Computed values

formula & case & theory & remark & result \\
\hline
amorphous SiO₂ with a surface OH density of 4.1 nm⁻² & etch step (*O)2SiCl2 + HF(g) → (*O)SiCl2F + *OH (HF breaking the Si-O back bond; once the site has reacted with 1 HCl), at the silicon atom that originally has 1.60 and 1.61 Å Si-O bonds and 2.02 and 2.04 Å Si-Cl bonds, losing the 1.61 Å bond, 1.45 nm² per cell & transition-state theory on rev-vdW-DF2//r2SCAN+rVV10 & r2SCAN+rVV10 missed its lab check on barriers; one patch of a glass that a learned potential made; one site of one small amorphous model; the surface is metastable, as it has a lower form & base-10 logarithm of the reaction rate in s⁻¹ per unoccupied site, starting from the gaseous reactant at 1 Torr and 250 °C -4.3; base-10 logarithm of the reaction rate in s⁻¹ per unoccupied site, starting from the gaseous reactant at 1 Torr and 600 °C -1.6; decadic logarithm of the barrier-crossing rate constant in s⁻¹ from the adsorbed state at 25 °C -9.2; decadic logarithm of the barrier-crossing rate constant in s⁻¹ from the adsorbed state at 250 °C -0.1; decadic logarithm of the barrier-crossing rate constant in s⁻¹ from the adsorbed state at 600 °C 4.8 \\
F/Si(110) at a coverage of one F on every top-layer Si atom & etch step (*Si)(*SiF)2SiF + MeOH(g) → (*Si)(*SiF)2Si(OCH3) + HF(g) (MeOH replacing F), periodic slab with a lateral area of 1.25 nm² & transition-state theory on HSE06-D3(BJ)//r2SCAN+rVV10 & r2SCAN+rVV10 missed its lab check on barriers & base-10 logarithm of the reaction rate in s⁻¹ per unoccupied site, starting from the gaseous reactant at 1 Torr and 25 °C -12.2; base-10 logarithm of the reaction rate in s⁻¹ per unoccupied site, starting from the gaseous reactant at 1 Torr and 250 °C -6.5; base-10 logarithm of the reaction rate in s⁻¹ per unoccupied site, starting from the gaseous reactant at 1 Torr and 600 °C -3.3; decadic logarithm of the barrier-crossing rate constant in s⁻¹ from the adsorbed state at 25 °C -7.5; decadic logarithm of the barrier-crossing rate constant in s⁻¹ from the adsorbed state at 250 °C 0.9; decadic logarithm of the barrier-crossing rate constant in s⁻¹ from the adsorbed state at 600 °C 5.4 \\
Ge(100)-(2×1) surface with every surface dimer terminated by one Cl per atom & etch step (*Ge)2GeCl2 + Cl(g) → (*Ge)GeCl3 + *Ge• (Cl• breaking the Ge-Ge back bond; once the site has reacted with 1 Cl2), lateral cell area of 1.28 nm² & transition-state theory on HSE06-D3(BJ)//r2SCAN+rVV10 & this method missed its lab check on barriers; includes the strain of a crowded layer; semilocal DFT tends to lower or remove radicals' barriers; the path was followed in a higher electronic state; without the halogen atom's spin-orbit coupling & log10 of the rate per vacant site in s⁻¹ for barrier crossing from the gas phase, 1 Torr and 25 °C 4.7; log10 of the rate per vacant site in s⁻¹ for barrier crossing from the gas phase, 1 Torr and 250 °C 4.2; log10 of the rate per vacant site in s⁻¹ for barrier crossing from the gas phase, 1 Torr and 600 °C 4.0 \\
2×1-reconstructed Si₀.₅Ge₀.₅(100) surface, one H per dimer atom & etch step (*Si)2(*SiH)GeH + H2O(g) → (*Si)2GeH(OH) + *SiH2 (H2O breaking the Ge-Si dimer bond), one Ge at the site coordinated before the step to H at 1.54 Å and Si at 2.40, 2.41 and 2.44 Å, 1.22 nm² simulation cell & transition-state theory on RPBE//r2SCAN+rVV10 & r2SCAN+rVV10 missed its lab check on barriers; one random arrangement of the alloy & log10 of the rate per vacant site in s⁻¹ for barrier crossing from the gas phase, 1 Torr and 25 °C -24.1; log10 of the rate per vacant site in s⁻¹ for barrier crossing from the gas phase, 1 Torr and 250 °C -12.5; log10 of the rate per vacant site in s⁻¹ for barrier crossing from the gas phase, 1 Torr and 600 °C -6.2 \\
(0001) surface of β-Si₃N₄ terminated by OH (6.0 nm⁻²) and NH (6.0 nm⁻²) & etch step (*N)2(*NH)Si(OH) + HF(g) → (*N)(*NH)SiF(OH) + *NH (HF breaking the Si-N back bond (to *N)), periodic slab with a lateral area of 1.50 nm² & transition-state theory on RPBE//r2SCAN+rVV10 & r2SCAN+rVV10 missed its lab check on barriers; the surface is metastable, as it has a lower form & base-10 logarithm of the reaction rate in s⁻¹ per unoccupied site, starting from the gaseous reactant at 1 Torr and 25 °C -17.3; base-10 logarithm of the reaction rate in s⁻¹ per unoccupied site, starting from the gaseous reactant at 1 Torr and 250 °C -8.9; base-10 logarithm of the reaction rate in s⁻¹ per unoccupied site, starting from the gaseous reactant at 1 Torr and 600 °C -4.4; decadic logarithm of the barrier-crossing rate constant in s⁻¹ from the adsorbed state at 25 °C -10.6; decadic logarithm of the barrier-crossing rate constant in s⁻¹ from the adsorbed state at 250 °C -0.9 \\
α-Al₂O₃(0001), hydroxylated, 15.3 bridging OH groups/nm² & reaction O-AlMe(OiPr)* + H2O → O-Al(OH)(OiPr)* + CH4 (co-reactant's ligand exchange; following O-H* + AlMe2(OiPr) → O-AlMe(OiPr)* + CH4; the grafted Al is bonded to one O and one OH of the surface), 1.37 nm² slab cell & transition-state theory on r2SCAN+rVV10 & this method missed its lab check on barriers & log₁₀ of the rate of crossing the barrier from the gas, per free site, in s⁻¹, at p = 1 Torr and T = 100 °C 3.6; log₁₀ of the rate of crossing the barrier from the gas, per free site, in s⁻¹, at p = 1 Torr and T = 200 °C 3.1; log₁₀ of the rate of crossing the barrier from the gas, per free site, in s⁻¹, at p = 1 Torr and T = 300 °C 2.9; log₁₀ of the rate of crossing the barrier from the gas, per free site, in s⁻¹, at p = 1 Torr and T = 400 °C 2.7; log k (base 10, s⁻¹) referenced to the adsorbed state, T = 100 °C 4.1; log k (base 10, s⁻¹) referenced to the adsorbed state, T = 200 °C 5.8 \\
NH₂/H-terminated AlN(101̄0), with one NH₂ per surface Al and one H per surface N & reaction N-H* + SiH2Cl2 → N-SiH2Cl* + HCl (first ligand exchange), 0.93 nm² slab cell & transition-state theory on r2SCAN+rVV10 & this method missed its lab check on barriers; a barrierless path may exist; a higher saddle may lie on the way; the saddle may be that of another motion & log₁₀ of the rate of crossing the barrier from the gas, per free site, in s⁻¹, at p = 1 Torr and T = 100 °C -4.1; log₁₀ of the rate of crossing the barrier from the gas, per free site, in s⁻¹, at p = 1 Torr and T = 200 °C -3.1; log₁₀ of the rate of crossing the barrier from the gas, per free site, in s⁻¹, at p = 1 Torr and T = 300 °C -2.4; log₁₀ of the rate of crossing the barrier from the gas, per free site, in s⁻¹, at p = 1 Torr and T = 400 °C -1.9; log k (base 10, s⁻¹) referenced to the adsorbed state, T = 100 °C -3.1; log k (base 10, s⁻¹) referenced to the adsorbed state, T = 200 °C 0.5 \\
amorphous-phase AlOF & ligand transfer F* + TiCl4 → Cl* + TiFCl3, which hands Cl to a top Al atom (originally bonded to 4 F and 2 O), lateral cell area of 1.39 nm² & transition-state theory on r2SCAN+rVV10 & this method missed its lab check on barriers; a higher saddle may lie on the way; a lower path may exist; one site of one small amorphous model; the barrier may be largely the molecule's release from another site; the products lie above the transition state; the starting site has a lower form & log10 of the rate per vacant site in s⁻¹ for barrier crossing from the gas phase, 1 Torr and 350 °C -1.7; common logarithm of the elementary-step rate constant in s⁻¹ at 150 °C, referenced to the adsorbed state -7.2; common logarithm of the elementary-step rate constant in s⁻¹ at 250 °C, referenced to the adsorbed state -3.5; common logarithm of the elementary-step rate constant in s⁻¹ at 350 °C, referenced to the adsorbed state -1.1 \\
clean In0.5Ga0.5As(110) & reaction PH3(g) → PH2* + H* (dissociative adsorption; PH2 goes to the Ga atom and H to the As atom) at two bonded surface atoms (bare Ga and bare As), 1.46 nm² cell & transition-state theory on rev-vdW-DF2//r2SCAN+rVV10 & r2SCAN+rVV10 missed its lab check on barriers; one random arrangement of the alloy & log₁₀ of the rate of crossing the barrier from the gas, per free site, in s⁻¹, at p = 1 Torr and T = 400 °C -2.7; log₁₀ of the rate of crossing the barrier from the gas, per free site, in s⁻¹, at p = 1 Torr and T = 550 °C -1.7; log₁₀ of the rate of crossing the barrier from the gas, per free site, in s⁻¹, at p = 1 Torr and T = 700 °C -0.9; log k (base 10, s⁻¹) referenced to the adsorbed state, T = 400 °C 3.3; log k (base 10, s⁻¹) referenced to the adsorbed state, T = 550 °C 5.0; log k (base 10, s⁻¹) referenced to the adsorbed state, T = 700 °C 6.1 \\
clean Si(001)-(2×1) with one As atom in the nearest equivalent top-layer site not bonded to the reaction site & reaction SiH2Cl2(g) → SiHCl2* + H* (dissociative adsorption) at the two atoms of one dimer (bare Si and bare Si), 2.36 nm² slab cell & transition-state theory on HSE06-D3(BJ)//r2SCAN+rVV10 & r2SCAN+rVV10 missed its lab check on barriers & log₁₀ of the rate of crossing the barrier from the gas, per free site, in s⁻¹, at p = 1 Torr and T = 400 °C 3.5; log₁₀ of the rate of crossing the barrier from the gas, per free site, in s⁻¹, at p = 1 Torr and T = 600 °C 3.0; log₁₀ of the rate of crossing the barrier from the gas, per free site, in s⁻¹, at p = 1 Torr and T = 800 °C 2.8; log₁₀ of the rate of crossing the barrier from the gas, per free site, in s⁻¹, at p = 1 Torr and T = 1000 °C 2.6; log k (base 10, s⁻¹) referenced to the adsorbed state, T = 400 °C 11.0; log k (base 10, s⁻¹) referenced to the adsorbed state, T = 600 °C 11.2 \\
SnF₄ (001) & ligand transfer F* + BCl3 → Cl* + BFCl2, which hands Cl to a top Sn atom (originally bonded to 6 F), lateral cell area of 1.65 nm² & transition-state theory on rev-vdW-DF2//r2SCAN+rVV10 & r2SCAN+rVV10 missed its lab check on barriers & log10 of the rate per vacant site in s⁻¹ for barrier crossing from the gas phase, 1 Torr and 150 °C -4.2; log10 of the rate per vacant site in s⁻¹ for barrier crossing from the gas phase, 1 Torr and 250 °C -3.3; log10 of the rate per vacant site in s⁻¹ for barrier crossing from the gas phase, 1 Torr and 350 °C -2.6; common logarithm of the elementary-step rate constant in s⁻¹ at 150 °C, referenced to the adsorbed state 4.9; common logarithm of the elementary-step rate constant in s⁻¹ at 250 °C, referenced to the adsorbed state 6.1; common logarithm of the elementary-step rate constant in s⁻¹ at 350 °C, referenced to the adsorbed state 7.0 \\
4H-SiC(0001) with bilayer steps and an adsorbed H layer & reaction SiCl2(g) + H* → SiHCl2* (insertion in a surface bond) at a surface C atom at a step's edge, 2.62 nm² slab cell & transition-state theory on ωB97M-V//r2SCAN+rVV10 with a CCSD(T) cluster correction & not checked against measurements & log₁₀ of the rate of crossing the barrier from the gas, per free site, in s⁻¹, at p = 1 Torr and T = 1100 °C -4.7; log₁₀ of the rate of crossing the barrier from the gas, per free site, in s⁻¹, at p = 1 Torr and T = 1350 °C -3.6; log₁₀ of the rate of crossing the barrier from the gas, per free site, in s⁻¹, at p = 1 Torr and T = 1600 °C -2.7; log k (base 10, s⁻¹) referenced to the adsorbed state, T = 1100 °C 4.1; log k (base 10, s⁻¹) referenced to the adsorbed state, T = 1350 °C 5.4 \\
otherwise H-covered Si0.75Ge0.25(001)-2×1, strained to the lattice of Si (−1.0%) & reaction Ge2H6(g) → GeH3* + GeH3* (dissociative adsorption) at the two atoms of one dimer (bare Ge and bare Ge), 2.36 nm² cell & transition-state theory on HSE06-D3(BJ)//r2SCAN+rVV10 & r2SCAN+rVV10 missed its lab check on barriers; one random arrangement of the alloy & log₁₀ of the rate of crossing the barrier from the gas, per free site, in s⁻¹, at p = 1 Torr and T = 400 °C -0.2; log₁₀ of the rate of crossing the barrier from the gas, per free site, in s⁻¹, at p = 1 Torr and T = 600 °C 0.3; log₁₀ of the rate of crossing the barrier from the gas, per free site, in s⁻¹, at p = 1 Torr and T = 800 °C 0.7; log₁₀ of the rate of crossing the barrier from the gas, per free site, in s⁻¹, at p = 1 Torr and T = 1000 °C 0.9; log k (base 10, s⁻¹) referenced to the adsorbed state, T = 400 °C 5.9; log k (base 10, s⁻¹) referenced to the adsorbed state, T = 600 °C 7.4 \\
MgO(100) (clean surface) & etch step Br2(g) → Br (on 1 Mg) + Br (on 1 O) (Br2 breaking its Br-Br bond), periodic slab with a lateral area of 1.41 nm² & transition-state theory on HSE06-D3(BJ)//r2SCAN+rVV10 & not checked against measurements & base-10 logarithm of the reaction rate in s⁻¹ per unoccupied site, starting from the gaseous reactant at 1 Torr and 250 °C 1.2; base-10 logarithm of the reaction rate in s⁻¹ per unoccupied site, starting from the gaseous reactant at 1 Torr and 600 °C 1.8; decadic logarithm of the barrier-crossing rate constant in s⁻¹ from the adsorbed state at 25 °C -3.7; decadic logarithm of the barrier-crossing rate constant in s⁻¹ from the adsorbed state at 250 °C 3.4; decadic logarithm of the barrier-crossing rate constant in s⁻¹ from the adsorbed state at 600 °C 7.1 \\
otherwise H-covered Si(001)-2×1 & reaction SiH2Cl2(g) → SiH2Cl* + Cl* (dissociative adsorption; SiH2Cl goes to the Si atom and Cl to the Ga atom) at the two atoms of one dimer (bare Si and bare Ga), 2.36 nm² cell & transition-state theory on HSE06-D3(BJ)//r2SCAN+rVV10 & r2SCAN+rVV10 missed its lab check on barriers & log₁₀ of the rate of crossing the barrier from the gas, per free site, in s⁻¹, at p = 1 Torr and T = 400 °C 1.9; log₁₀ of the rate of crossing the barrier from the gas, per free site, in s⁻¹, at p = 1 Torr and T = 600 °C 1.9; log₁₀ of the rate of crossing the barrier from the gas, per free site, in s⁻¹, at p = 1 Torr and T = 800 °C 1.9; log₁₀ of the rate of crossing the barrier from the gas, per free site, in s⁻¹, at p = 1 Torr and T = 1000 °C 2.0; log k (base 10, s⁻¹) referenced to the adsorbed state, T = 400 °C 8.8; log k (base 10, s⁻¹) referenced to the adsorbed state, T = 600 °C 9.6 \\
otherwise clean GaN(11-20) & reaction H2(g) + C2H5* → H* + C2H6(g) (exchange with a surface group; the molecule's H atom bonds to the surface group's C atom, and the rest of the molecule stays on the surface) at a surface Ga atom, a neighbouring N bears H, 1.14 nm² cell & transition-state theory on rev-vdW-DF2//r2SCAN+rVV10 & not checked against measurements & log₁₀ of the rate of crossing the barrier from the gas, per free site, in s⁻¹, at p = 1 Torr and T = 700 °C -4.0; log₁₀ of the rate of crossing the barrier from the gas, per free site, in s⁻¹, at p = 1 Torr and T = 900 °C -2.6; log₁₀ of the rate of crossing the barrier from the gas, per free site, in s⁻¹, at p = 1 Torr and T = 1100 °C -1.7 \\